Simulation summary

Q: What does LAK on r²SCAN geometries give for InAlP2 (P-4m2) with Si on 6.25% of the In sites (6.8×10²⁰ cm⁻³) (ordered alloy, periodic array of neutral dopants, at the undoped r2SCAN lattice, no spin-orbit coupling) (remark: not checked against measurements)?
A: The Fermi velocity relative to that of the undoped band, corrected for supercell zone folding is 0.95, the spectral weight retained by the unfolded band at E_F is 79 %, the proportion of the band's wavefunction weight on Si sites at E = E_F is 8.9 % and the fraction of the band on the replaced host atom prior to doping, at the Fermi surface is 2.6 %.

Task: estimate the LAK on r²SCAN geometries result for AlN (P63mc) with Se on 2.78% of the N sites (1.3×10²¹ cm⁻³) (periodic array of neutral dopants, at the undoped r2SCAN lattice, site symmetry m, no spin-orbit coupling) (remark: not checked against measurements).
Answer: zone-folding-corrected conduction-band group velocity relative to the undoped band's, at the Fermi level that one electron per dopant would give 0.91, unfolded CB spectral weight at E_F assuming 1 e⁻ per dopant 72 %, Se-projected weight of the conduction band at the E_F expected for one electron per dopant 1.7 % and CB weight on replaced host atom (undoped, at E_F for n = N_dopant) 0.9 %

Task: estimate the HSE06 on r²SCAN geometries result for MgZnO2 (Pmc21) with Sb on 6.25% of the Zn sites (1.3×10²¹ cm⁻³) (ordered alloy, periodic array of neutral dopants, at the undoped r2SCAN lattice, site symmetry m, no spin-orbit coupling) (remark: not checked against measurements; another form is close in energy, and other methods may prefer it; the mass is rough, as the band is strongly mixed).
Answer: Fermi velocity relative to that of the undoped band, corrected for supercell zone folding 0.79

Task: estimate the LAK on r²SCAN geometries result for Tl-substituted SiGe (F-43m, 1.56% Tl occupancy on the Si site, 3.7×10²⁰ cm⁻³) (non-SOC calculation, ordered alloy host at its undoped r2SCAN lattice constants, periodic neutral impurity array) (remark: not checked against measurements; the mass is rough, as the band is strongly mixed).
Answer: Fermi velocity relative to that of the undoped band, corrected for supercell zone folding 0.86

Q: What does LAK on r²SCAN geometries give for Si3Ge (P-4m2) with a substitutional Bi concentration of 3.8×10²⁰/cm³ (1.04% of Si lattice sites) (ordered alloy, periodic neutral dopants, site beside 2 Si and 2 Ge, undoped r2SCAN lattice, site symmetry mm2, no SOC) (remark: not checked against measurements; another form is close in energy, and other methods may prefer it)?
A: The Fermi velocity relative to that of the undoped band, corrected for supercell zone folding is 0.95, the spectral weight retained by the unfolded band at E_F is 86 %, the proportion of the band's wavefunction weight on Bi sites at E = E_F is 4.7 % and the fraction of the band on the replaced host atom prior to doping, at the Fermi surface is 0.7 %.

Q: What does LAK on r²SCAN geometries give for bulk GaN (P63mc) in which boron occupies 6.25% of the gallium positions (impurity density 2.7×10²¹ cm⁻³) (periodic dopants in the neutral charge state, lattice vectors of the r2SCAN-relaxed undoped host, spin-orbit effects omitted) (remark: not checked against measurements)?
A: The zone-folding-corrected conduction-band group velocity relative to the undoped band's, at the Fermi level that one electron per dopant would give is 0.88, the unfolded CB spectral weight at E_F assuming 1 e⁻ per dopant is 76 %, the B-projected weight of the conduction band at the E_F expected for one electron per dopant is 5.2 % and the CB weight on replaced host atom (undoped, at E_F for n = N_dopant) is 2.3 %.

Q: What does r2SCAN give for ZnTe (F-43m) with As on 3.12% of the Te sites (5.6×10²⁰ cm⁻³) (periodic array of neutral dopants, at the undoped r2SCAN+rVV10 lattice, no spin-orbit coupling) (remark: not checked against measurements)?
A: The Fermi velocity relative to that of the undoped band, corrected for supercell zone folding is 0.99, the spectral weight retained by the unfolded band at E_F is 94 %, the proportion of the band's wavefunction weight on As sites at E = E_F is 4.8 % and the fraction of the band on the replaced host atom prior to doping, at the Fermi surface is 2.6 %.

Q: What does LAK on r²SCAN geometries give for Te-substituted InSb (F-43m, 6.25% Te occupancy on the Sb site, 9.0×10²⁰ cm⁻³) (non-SOC calculation, ordered array of charge-neutral dopants, undoped r2SCAN+rVV10 cell parameters) (remark: not checked against measurements)?
A: The Fermi velocity relative to that of the undoped band, corrected for supercell zone folding is 0.98, the spectral weight retained by the unfolded band at E_F is 95 %, the proportion of the band's wavefunction weight on Te sites at E = E_F is 4.2 % and the fraction of the band on the replaced host atom prior to doping, at the Fermi surface is 3.1 %.

Task: estimate the r2SCAN result for Ge-substituted BAs (F-43m, B-site dopant fraction 6.25%, dopant concentration 2.3×10²¹ cm⁻³) (periodic dopants in the neutral charge state, lattice vectors of the r2SCAN-relaxed undoped host, spin-orbit effects omitted) (remark: not checked against measurements).
Answer: Fermi velocity relative to that of the undoped band, corrected for supercell zone folding 1, spectral weight retained by the unfolded band at E_F 88 %, proportion of the band's wavefunction weight on Ge sites at E = E_F 9.5 % and fraction of the band on the replaced host atom prior to doping, at the Fermi surface 2.8 %

Q: What does TASK on r²SCAN geometries give for cubic SrTiO3 (Pm-3m) containing 2.1×10²¹ cm⁻³ substitutional Y on Sr sites (12.5% site fraction) (periodic dopants in the neutral charge state, lattice vectors of the r2SCAN-relaxed undoped host, spin-orbit effects omitted) (remark: not checked against measurements; forms that distort the whole host were lower)?
A: The Fermi velocity relative to that of the undoped band, corrected for supercell zone folding is 0.96, the spectral weight retained by the unfolded band at E_F is 99 %, the proportion of the band's wavefunction weight on Y sites at E = E_F is 0.4 % and the fraction of the band on the replaced host atom prior to doping, at the Fermi surface is 0.1 %.

Q: What does r2SCAN give for InGaZnO4 (R3m) with Y on 6.25% of the In sites (7.7×10²⁰ cm⁻³) (crystal with Ga and Zn in separate layers, periodic array of neutral dopants, at the undoped r2SCAN lattice, no spin-orbit coupling) (remark: not checked against measurements)?
A: The zone-folding-corrected conduction-band group velocity relative to the undoped band's, at the Fermi level that one electron per dopant would give is 1.01, the unfolded CB spectral weight at E_F assuming 1 e⁻ per dopant is 97 %, the Y-projected weight of the conduction band at the E_F expected for one electron per dopant is 0.4 % and the CB weight on replaced host atom (undoped, at E_F for n = N_dopant) is 1.8 %.

Q: What does r2SCAN give for Si3Ge (P-4m2) with a substitutional O concentration of 7.5×10²⁰/cm³ (2.08% of Si lattice sites) (ordered alloy, periodic neutral dopants, site beside 2 Si and 2 Ge, undoped r2SCAN lattice, site symmetry mm2, no SOC) (remark: not checked against measurements)?
A: The zone-folding-corrected conduction-band group velocity relative to the undoped band's, at the Fermi level that one electron per dopant would give is 0.90, the unfolded CB spectral weight at E_F assuming 1 e⁻ per dopant is 84 %, the O-projected weight of the conduction band at the E_F expected for one electron per dopant is 1.4 % and the CB weight on replaced host atom (undoped, at E_F for n = N_dopant) is 1.5 %.